[LDA+SOC] Fr2KH3 in I4/mmm: elastic Debye temperature = 152.2 K
[WC] TiNbVW in F-43m, -1.5% biaxial strain in the (001) plane: density of states within about 0.2 eV of the Fermi level = 1.648 states/eV per atom, mean Fermi velocity = 3.846 10⁵ m/s
[r2SCAN] Hg2Zn2S3Se in R3m: mean electron effective mass = 0.08 m_e
[r2SCAN] zinc-blende BeTe: lattice constant a = 5.657 Å, density = 5.011 g/cm³, mean distance to the nearest neighbour = 2.450 Å, mean distance from Be to its 4 nearest neighbours = 2.450 Å; vs measured: a = 5.59 Å (zincblende), density 5.09 g/cm³ (zincblende, calculated density)
[PBEsol] TaW2Mo5 in I4/mmm: density of states within about 0.2 eV of the Fermi level = 0.490 states/eV per atom
[HSE06] IrRh7 in Fm-3m: Poisson's ratio (Hill average) = 0.248, longitudinal speed of sound in a polycrystal = 6.305 km/s, transverse speed of sound in a polycrystal = 3.651 km/s, elastic Debye temperature = 506.1 K
[vdW-DF-C09] BaPtZnAl2 in I4mm: density of states within about 0.2 eV of the Fermi level = 0.656 states/eV per atom
[r2SCAN+D3(BJ)] LuH2I in R-3m (remark: without LO-TO splitting): highest zone-center phonon frequency = 1236 cm-1
[HSE06] Y2ScInN4 in Cmmm, +1.2% biaxial strain in the (001) plane: calculated band gap = 1.84 eV
[OFR2] Fr2MgZnI6 in P-3m1: volume = 39.3 Å³/atom
[r2SCAN+rVV10] NiNbTe in P3m1: elastic constant C13 = 104.6 GPa, elastic constant C33 = 104.6 GPa, elastic constant C44 = 38.71 GPa, Poisson's ratio (Hill average) = 0.369, longitudinal speed of sound in a polycrystal = 4.365 km/s, transverse speed of sound in a polycrystal = 1.986 km/s
[r2SCAN] LuInOSe2 in P4/nmm (remark: doubtful): hole mass (harmonic mean over directions) = 0.812 m_e